First-principles data

crystal  symmetry  system  method  remark  result
SnSi4C5  I-4m2  +2.25% shear strain between [110] and [001]  GFN1-xTB (tight binding)  -  directional harmonic mean hole mass ⟨1/mh*⟩⁻¹ 0.801 m0; total energy per atom referenced to zero strain 2.616 meV atom⁻¹; σ_shear 3.199 GPa
CdSnO3  C2/m  +2% biaxial strain in the (010) plane  DFT-PBEsol  doubtful: the gap is so narrow that the bands may be inverted  directional harmonic mean hole mass ⟨1/mh*⟩⁻¹ 4.180 m0
cubic BaSnO3  Pm-3m  -  revPBE  doubtful  directional harmonic mean hole mass ⟨1/mh*⟩⁻¹ 1.040 m0
Na3Co3GeO8  P2/m  -  DFT-PBEsol  doubtful  directional harmonic mean hole mass ⟨1/mh*⟩⁻¹ 3.049 m0
Al3As2Sb  I-4m2  -  DFT (LDA)  -  directional harmonic mean hole mass ⟨1/mh*⟩⁻¹ 0.210 m0
AuBr  I41/amd  at 2 GPa  PBE+D3  -  directional harmonic mean hole mass ⟨1/mh*⟩⁻¹ 0.450 m0
tetragonal PbTiO3  -  +1.6% equibiaxial strain in (110)  mBJ  -  directional harmonic mean hole mass ⟨1/mh*⟩⁻¹ 0.611 m0
Ge1 N4 Si2  Pm  +0.5% equibiaxial strain in (100)  DFT-PBEsol  -  directional harmonic mean hole mass ⟨1/mh*⟩⁻¹ 1.160 m0; total energy per atom referenced to zero strain 0.551 meV atom⁻¹; mean biaxial stress (tension positive) 2.023 GPa
Al2 S1 Se1  -  isolated sheet, +3% in-plane biaxial strain  r2SCAN+D4  doubtful  directional harmonic mean hole mass ⟨1/mh*⟩⁻¹ 2.581 m0
Bi2 I2 O1 S1  P-4m2  -  r2SCAN+D4  doubtful  directional harmonic mean hole mass ⟨1/mh*⟩⁻¹ 0.931 m0
B1 N1  P-6m2  -1% equibiaxial strain in (0001)  DFT (LDA)  doubtful  directional harmonic mean hole mass ⟨1/mh*⟩⁻¹ 0.901 m0
C8 Ge1 Si7  P3m1  +1% uniaxial deformation along [0001]  DFT-PBEsol  -  directional harmonic mean hole mass ⟨1/mh*⟩⁻¹ 0.611 m0; total energy per atom referenced to zero strain 1.665 meV atom⁻¹; longitudinal stress in uniaxial tension (+) or compression (−) 5.122 GPa
Al6 As3 P2 Sb1  Cm  -  r2SCAN+D3(BJ)  doubtful  directional harmonic mean hole mass ⟨1/mh*⟩⁻¹ 0.309 m0
As2 Ga3 P1  P6_3mc  +1.6% biaxial strain parallel to (10-10), zero out-of-plane strain  LAK  -  directional harmonic mean hole mass ⟨1/mh*⟩⁻¹ 0.204 m0
O2 Sn1  -  isolated sheet, uniaxial strain of +2% in the sheet plane, transverse to the shortest primitive vector  vdW-DF2  doubtful  directional harmonic mean hole mass ⟨1/mh*⟩⁻¹ 4.195 m0
Bi3SbS3Te3  -  sheet, +1% biaxial strain in its plane  PBE+D3  doubtful  directional harmonic mean hole mass ⟨1/mh*⟩⁻¹ 1.169 m0
Zn4Te2SSe  C2  C2 order  PBE+D4  -  directional harmonic mean hole mass ⟨1/mh*⟩⁻¹ 0.285 m0
Ba3Pb2O7  I4/mmm  -  DFT (LDA)  doubtful  directional harmonic mean hole mass ⟨1/mh*⟩⁻¹ 1.068 m0
Mg1 O3 Si1  R32  +1.2% uniaxial deformation along [1-100]  DFT-PBE  doubtful  directional harmonic mean hole mass ⟨1/mh*⟩⁻¹ 2.622 m0
As2 S11 Se3  P-1  -0.8% uniaxial deformation along [001]  PBE+D3(BJ)  -  directional harmonic mean hole mass ⟨1/mh*⟩⁻¹ 1.216 m0; total energy per atom referenced to zero strain 0.187 meV atom⁻¹; longitudinal stress in uniaxial tension (+) or compression (−) -0.280 GPa
Ga3AlN4  P3m1  +1% biaxial strain in the (10-10) plane, other dimensions held  DFT-PBEsol  -  directional harmonic mean hole mass ⟨1/mh*⟩⁻¹ 0.494 m0; total energy per atom referenced to zero strain 3.158 meV atom⁻¹; mean biaxial stress (tension positive) 4.436 GPa
Al3 Ga2 In1 N6  P3m1  -3% axial strain along [0001] at fixed cross-section  DFT-PBEsol  -  directional harmonic mean hole mass ⟨1/mh*⟩⁻¹ 0.820 m0; total energy per atom referenced to zero strain 12.07 meV atom⁻¹; longitudinal stress in uniaxial tension (+) or compression (−) -10.98 GPa
As3 La1 O9  C222_1  keeping the LaP3O9 lattice  DFT-PBEsol  doubtful  directional harmonic mean hole mass ⟨1/mh*⟩⁻¹ 2.925 m0
Mo1 Se8 W3  Pmm2  +0.8% uniaxial deformation along [100]  GFN1-xTB (tight binding)  -  directional harmonic mean hole mass ⟨1/mh*⟩⁻¹ 0.736 m0; total energy per atom referenced to zero strain 0.599 meV atom⁻¹; longitudinal stress in uniaxial tension (+) or compression (−) 1.247 GPa
Ge1 S1 Se7 Sn3  -  isolated sheet, +2% in-plane biaxial strain  PBE+D3(BJ)  -  directional harmonic mean hole mass ⟨1/mh*⟩⁻¹ 0.351 m0
As2 Mg1 O8 Si1  Amm2  +2% uniaxial deformation along [010]  DFT-PBEsol  doubtful  directional harmonic mean hole mass ⟨1/mh*⟩⁻¹ 2.761 m0
Ti4PdPt3Sn4  P-43m  +6.75% shear strain between [110] and [001]  DFT-PBEsol  -  directional harmonic mean hole mass ⟨1/mh*⟩⁻¹ 0.766 m0; total energy per atom referenced to zero strain 18.75 meV atom⁻¹; σ_shear 4.556 GPa
Al3 As2 In1 P2  R3m  -2.25% equibiaxial strain in (0001)  DFT-PBE  -  directional harmonic mean hole mass ⟨1/mh*⟩⁻¹ 0.293 m0
In1 N2 Y1  Cm  +3.6% equibiaxial strain in (010)  DFT-PBEsol  -  directional harmonic mean hole mass ⟨1/mh*⟩⁻¹ 0.545 m0; mean biaxial stress (tension positive) 11.15 GPa
Al1 In2 N3  Cmc2_1  -  GLLB-SC  -  directional harmonic mean hole mass ⟨1/mh*⟩⁻¹ 0.432 m0
Ge1 Si11  Cm  -  DFT (LDA)  -  directional harmonic mean hole mass ⟨1/mh*⟩⁻¹ 0.256 m0
Bi1 Li1 O6 W1  Imma  -  DFT-PBEsol  -  directional harmonic mean hole mass ⟨1/mh*⟩⁻¹ 3.249 m0